Simulation summary

At the r²SCAN level, (10-10) cleavage with Ni occupying interstitial sites on the fracture plane in aluminium nitride (AlN) (P63mc, hexagonal) (wurtzite structure, 1.62 Ni per nm² or 1 per 4 primitive cells of the plane, neutral cell, cut between atomic planes 1.79 Å apart, with Al and N outermost on both sides) (remark: on a k-mesh that may miss the band edges) shows a theoretical Eg (rigid opening δ = 0.25 Å) of 2.24 eV, a theoretical Eg (rigid opening δ = 0.45 Å) of 2.08 eV, a theoretical Eg (rigid opening δ = 0.65 Å) of 1.94 eV, a theoretical Eg (rigid opening δ = 0.9 Å) of 1.80 eV, a theoretical Eg (rigid opening δ = 1.4 Å) of 1.57 eV and a theoretical Eg (rigid opening δ = 2.2 Å) of 1.10 eV.

According to HISS, a sulfur substitutional on oxygen in ordered Hf0.5Zr0.5O2 (Pc, monoclinic) (on the O site with 2 Hf + 2 Zr neighbours at a mean 2.19 Å, net spin 1 μB at charge +5 and 0 μB at charge +4, in a metastable form at charge +4) (remark: it has rearranged away from the named sites; one charge is never the lowest (negative U); an unsure charge correction; a lower structure may be missing; such values missed their lab check) has a vertical emission energy for radiative capture of an electron by the defect in charge state +5 of 2.54 eV.

At the PBEsol with a finer k-mesh on r2SCAN+rVV10 geometries level, a shorted capacitor of wurtzite Al0.67Sc0.33N (0001) on Al(111) and under Ru(0001) (8 cation planes thick, ordered alloy with zigzag chains of the rarer cation, fcc Al and hcp Ru strained to fit the film, abrupt single-domain model, at the top electrode) (remark: the same calculation in r2SCAN+rVV10 missed its lab check; an electrode reconstructed; includes any change in the interface's bonding) shows an electron barrier with polarization pointing away from the electrode minus that with it pointing toward the electrode of -0.47 eV.

According to HISS, a near-interface As dangling bond with one As, one Ga and one In neighbour and O substituted on the As site, for Al2O3 on As-terminated In0.5Ga0.5As(001) (1.3 Å into the In0.5Ga0.5As from interface 2, the lower As-terminated (001) face of In0.5Ga0.5As against Al2O3) (remark: one site in one model; the defect moves or rebonds away from this site; not checked against measurements) has a passivation reaction energy (negative if exothermic) exchanging atoms with O2 molecules and grey As (Fermi level at mid-gap of In0.5Ga0.5As) of -1.17 eV.